* H at the (10-12)[1-210] symmetric tilt grain boundary in hcp Ru, 1.46 solute atoms per nm²: DFT-PBEsol (remark: the same calculation in r2SCAN missed its lab check) ΔE_seg of the lowest-energy segregation site vs. the most stable bulk Ru site (negative = favourable) -0.11 eV